Pb7Bi2 (P-31m), -0.8% biaxial strain in the (0001) plane
functional: optB88-vdW
remark: doubtful: the k-mesh, or the interpolation on it, may be too coarse
D(E) averaged from about 0.2 eV below to about 0.2 eV above EF: 0.629 states/eV per atom

Mo₂VSe₂Te₄ (P3m1, trigonal), (0001) biaxial strain, ε = +1%
functional: r²SCAN+rVV10
net magnetic moment μ: 0.12 μB per atom

GeSbF₅ (P1, triclinic)
functional: HSE06+BSE
ground-state direct-exciton binding energy: 1.098 eV
photon energy of the first optically allowed exciton resonance: 4.509 eV
index of refraction n at a wavelength of 589 nm accounting for electron-hole attraction: 1.964

Sr4Au4AsPBi2 (P3m1)
functional: r2SCAN
E_f: -0.89 eV atom⁻¹

MnFePtCo (Imm2, orthorhombic)
functional: MS-PBEl
remark: doubtful: it includes the strain energy of another functional's geometry
E_f: -0.17 eV atom⁻¹

CrSi (Pm-3m, cubic)
functional: r²SCAN+SOC
D(E) averaged from about 0.2 eV below to about 0.2 eV above EF: 0.626 states/eV per atom
largest local magnetic moment (spin contribution): 1.904 μB
largest magnitude of the atomic orbital moment μL: 0.011 μB

ErIrSi₃ (I4mm, tetragonal), uniaxial strain ∥ [001]: +0.8%
functional: r2SCAN
atomic volume: 17.0 A^3/atom

C₂HgN₂ (I-42d, tetragonal)
functional: optB88-vdW
harmonic mean of the directional hole effective masses: 2.148 m₀

Ca₂PtRhSi₂ (P2₁/m, monoclinic), (001) biaxial strain, ε = -0.75%
functional: r²SCAN-L
D(E) averaged from about 0.4 eV below to about 0.4 eV above EF: 0.567 states/eV per atom

Ag₃AlS₄ (Amm2, orthorhombic)
functional: r2SCAN
density ρ: 4.530 g/cm^3
mean nearest-neighbor separation: 2.339 Å

AlW₅ (C2/m, monoclinic)
functional: r2SCAN
D(E) averaged from about 0.2 eV below to about 0.2 eV above EF: 0.501 states/eV per atom
isotropic shear modulus μ (Hill approximation): 130.2 GPa
Hill Young's modulus EH: 336.5 GPa
νH: 0.292
longitudinal wave velocity of the polycrystalline aggregate: 5.156 km/s
polycrystalline transverse sound velocity: 2.795 km/s

TiW2TaC4 (P2/m)
functional: PET-OMat-S (machine-learned potential)
bulk elastic modulus: 315 GPa